First-principles data

At the HSE level, a neutral Zr vacancy defect (v_Zr) (20-fold site) in Zr3Pd2Zn7 intermetallic (#12) (supercell of 36 atoms) shows a D(E) averaged from about 0.4 eV below to about 0.4 eV above E_F of 0.679 states/eV per atom.
At the r2SCAN+SOC level, a Bi-for-W substitution (Bi_W) (site 1 of 2) in tantalum tungsten molybdenum phosphide TaW2MoP4 (#156) (1 of 8 replaced) (remark: doubtful: it includes the strain energy of another functional's geometry) shows an energy of substitution of 5.61 eV.
According to HSE, the (100) surface of Ni3Fe (P4/nmm) (7.3 Å film) has a calculated energy gap of 0.00 eV.
At the GGA-PBEsol level, the hafnium tin oxide Hf3SnO8 (#215) (remark: doubtful: two programs disagree under PBEsol) shows a V/N of 11.0 Å³ per atom.
At the GGA-PBEsol level, a Zr-for-Y substitution (Zr_Y) in yttrium gallium fluoride YGaF6 (#225) (1 of 8 replaced) (remark: doubtful: the moment doesn't fit the electron count, so bands are partly filled on this k-mesh) shows a net spin magnetic moment per cell of 0.750 μB and a largest on-site spin moment of 0.409 μB.
At the vdW-DF3-opt1 level, a (10-10) slab of AuNiBi2 intermetallic (#164) (slab thickness = 7.5 Å) shows a workfunction of 4.44 eV.
At the MS-B86bl level, a Zr-for-vanadium substitution (Zr_V) in cesium vanadium nitride CsVN2 (#227) (1 of 8 replaced) shows a calculated largest spacing between adjacent energy levels near the Fermi level of 0.940 eV and a calculated E_gap (HOMO-LUMO) of 0.000 eV.
According to MACE-MPA-0 (machine-learned potential), a neutral Pt vacancy defect (v_Pt) (site 2 of 5) in Pt5Se9Te (#1) (30-atom cell, chemical potentials of the pure elements) (remark: doubtful: it includes the strain energy of another functional's geometry) has an energy of formation of 2.06 eV.
At the r²SCAN level, Ba2Pb2Hf3ZrO12 (#115) (remark: doubtful: the cell and its end members may not have kept one structure) shows a mixing energy relative to BaPbHf2O6 and BaPbZr2O6 in the Fm-3m structure of 0.021 meV atom⁻¹.
At the EAM (force field) level, a (010)-oriented B19′ TiPd surface (slab thickness = 11.3 Å) (remark: doubtful) shows a surface formation energy of 1.39 J/m^2.
According to HISS, a 2D slab of tungsten tin sulfide W4SnS10 (#8) (2 ML) (remark: doubtful) has an electron affinity (EA) of 5.69 eV.
At the GGA-PBEsol level, CdZnSeTe (#8) shows a V/N of 28.1 Å³ per atom.
At the r²SCAN level, an In-for-Al substitution (In_Al) in zirconium copper aluminum silicide Zr3CuAl3Si2 (#157) (1 of 9 replaced) shows an energy of substitution of 0.99 eV.
At the EV93 level, the lithium magnesium bismuth arsenide Li2Mg2BiAs (#115) (remark: doubtful) shows a mean electronic dielectric constant ε_∞ of 9.681 and a zero-frequency electronic refractive index (directional average) of 3.111.
According to r²SCAN, a (110) slab of titanium palladium silicide TiPdSi (#62) (slab thickness = 6.4 Å) has a calculated energy gap of 0.00 eV.
At the r²SCAN level, a Se-for-S substitution (Se_S) in titanium silver sulfide Ti3AgS6 (#163) (1 of 24 replaced) shows an energy of substitution of 0.39 eV.